First-principles data

Ta3Co4Rh (Cmmm) by DFT-LDA (remark: doubtful: it includes the strain energy of another functional's geometry) => mixing energy relative to Ta3Rh5 and Ta3Co5 in the Cmmm structure 7.653 meV per atom
Ta3Co3Rh2 (Amm2, #38) by DFT-LDA (remark: doubtful: it includes the strain energy of another functional's geometry) => mixing energy relative to Ta3Rh5 and Ta3Co5 in the Cmmm structure 28.68 meV per atom